DFT results

Within HSE06@PBE, the (11-20) surface of α-LiAlO2 [R-3m] (8.5 Å film) is found to have a VBM depth below vacuum of 7.2 eV.